compound & space group & case & method & longest distance from Y to its first shell of neighbours [Å] & strain normal to the (001) plane [%] \\
\hline
YHf2Ta & Pmm2 & -0.8% biaxial strain in the (001) plane & DFT (PBE) & 3.310 & 0.715 \\